Computed values

When the (101) NiCu$_4$ surface (I4/mmm) (slab thickness = 9.9 Å) is calculated with vdW-DF2 (remark: doubtful: it includes the strain energy of another functional's geometry), the surface energy is 1.16 J/m2. We ran DFT (PBEsol) on the (010) AgCuGeSe$_3$ surface (Cc) (slab thickness = 18.1 Å) and found that its surface energy is 0.37 J/m2. We ran r2SCAN meta-GGA on the (11$\bar{2}$0) AuGa surface (P6$_3$/mmc) (slab thickness = 5.8 Å) and found that its surface energy is 0.83 J/m2. When the (11$\bar{2}$0) BaVRuO$_6$ surface (P312) (slab thickness = 10.2 Å) is calculated with DFT (PBEsol) (remark: not the ground state), the surface energy is 0.19 J/m2. When the (110) Nb$_5$C$_2$ surface (C2/c) (slab thickness = 10.0 Å) is calculated with vdW-DF-cx (remark: doubtful: it includes the strain energy of another functional's geometry), the surface energy is 3.21 J/m2. We ran BEEF-vdW on the (11-20) surface of Pt2Cu3Al2 (R3m) (5.5 Å film) (remark: doubtful: it includes the strain energy of another functional's geometry) and found that its surface energy is 1.40 J/m2. We ran HSE06 hybrid DFT on the (001) cobalt diselenide surface (Fd$\bar{3}$m) (slab thickness = 9.6 Å) (remark: doubtful: it includes the strain energy of another functional's geometry) and found that its surface energy is 0.86 J/m2. We ran r2SCAN+SOC on the (10$\bar{1}$0) Y$_2$ZrN$_3$ surface (P$\bar{3}$m1) (slab thickness = 8.7 Å) (remark: doubtful: it includes the strain energy of another functional's geometry) and found that its surface energy is 2.37 J/m2. When the (010) ordered W$_{0.5}$Mo$_{0.5}$Ge$_2$ surface (Cmmm) (slab thickness = 4.1 Å) is calculated with DFT-LDA (remark: doubtful: it includes the strain energy of another functional's geometry), the surface energy is 1.81 J/m2. We ran r2SCAN meta-GGA on the (010) surface of YNbN2 (Pnma) (8.1 Å film) and found that its surface energy is 2.12 J/m2. We ran MACE-MPA-0 (machine-learned potential) on the (11$\bar{2}$0) CoNiCu$_2$ surface (R$\bar{3}$m) (slab thickness = 3.7 Å) and found that its surface energy is 1.96 J/m2. When the (11$\bar{2}$0) Nb$_2$BAs surface (P6$_3$/mmc) (slab thickness = 6.7 Å) is calculated with r2SCAN meta-GGA, the surface energy is 2.72 J/m2. When the (100) Cs$_2$PtHgBr$_6$ surface (I4/mmm) (slab thickness = 15.6 Å) is calculated with DFT (PBEsol), the surface energy is 0.16 J/m2. When the (010) NbW$_2$Mo surface (Immm) (slab thickness = 9.0 Å) is calculated with DFT (PBEsol), the surface energy is 3.21 J/m2. When the (10$\bar{1}$0) YAuIn surface (P$\bar{6}$2m) (slab thickness = 13.2 Å) is calculated with PET-OMAD-S (machine-learned potential), the surface energy is 1.27 J/m2. We ran r2SCAN+SOC on the (100) SrLaSi$_3$ surface (Cmcm) (slab thickness = 9.0 Å) (remark: doubtful: it includes the strain energy of another functional's geometry) and found that its surface energy is 1.10 J/m2. We ran DFT (PBEsol) on the (001) Ba$_4$PdAu surface (C2/c) (slab thickness = 12.7 Å) and found that its surface energy is 0.35 J/m2. When the (11$\bar{2}$0) MgTi$_3$O$_6$ surface (R$\bar{3}$) (slab thickness = 10.3 Å) is calculated with r2SCAN meta-GGA, the surface energy is 1.42 J/m2. We ran SevenNet-0 (machine-learned potential) on the (100) ScNiAlN surface (P4/nmm) (slab thickness = 9.9 Å) and found that its surface energy is 1.40 J/m2. When the (010) In$_3$GaPSb$_3$ surface (Cm) (slab thickness = 8.8 Å) is calculated with r2SCAN meta-GGA, the surface energy is 0.47 J/m2. We ran HSE06 hybrid DFT on the (11$\bar{2}$0) HgZn$_2$Se$_2$Te surface (P3m1) (slab thickness = 8.4 Å) and found that its surface energy is 0.20 J/m2. When the (10$\bar{1}$0) Sc$_6$AgTe$_2$ surface (P$\bar{6}$2m) (slab thickness = 13.5 Å) is calculated with r2SCAN meta-GGA, the surface energy is 0.96 J/m2. We ran DFT (PBEsol) on the (010) Ga$_2$Al$_2$PSb$_3$ surface (Cm) (slab thickness = 4.2 Å) and found that its surface energy is 0.52 J/m2. We ran HSE06 hybrid DFT on the (0001) Fe$_2$Al surface (P$\bar{3}$m1) (slab thickness = 12.7 Å) (remark: doubtful: it includes the strain energy of another functional's geometry) and found that its surface energy is 2.61 J/m2.